{"compound": "monoclinic Cu2HgSiS2Se2", "space_group": "C2, no. 5", "system": "substitutional vanadium on the Si site, 1 out of 4", "method": "DFT-HSE06", "energy of substitution [eV]": -0.4}